First-principles data

1. Mg$_2$ScGa$_3$O$_8$ in Cm: LDA effective mass of electrons 0.29 mₑ
2. Cu$_4$ClI$_3$ in Cm: GFN1-xTB (tight binding) effective mass of electrons 0.23 mₑ
3. PbZrO$_2$Se in P4/mmm, at 5 GPa: PBEsol effective mass of electrons 0.12 mₑ
4. YSc$_2$In$_2$N$_5$ in R3m, -1.5% biaxial strain in the (0001) plane: PBE effective mass of electrons 0.54 mₑ
5. CdSnO$_3$ in R32, -1.5% biaxial strain in the (0001) plane: PBE+D3(BJ) (remark: doubtful: the gap is so narrow that the bands may be inverted) effective mass of electrons 0.13 mₑ
6. Ba$_2$AlTaO$_6$ in P4/mmm, +2% biaxial strain in the (100) plane: PBEsol (remark: doubtful) effective mass of electrons 0.42 mₑ
7. Ge$_2$N$_2$O in Imm2, +1.5% uniaxial strain along [010]: PBE+D3 effective mass of electrons 0.34 mₑ
8. LaScO3 in P3m1: LDA effective mass of electrons 1.02 mₑ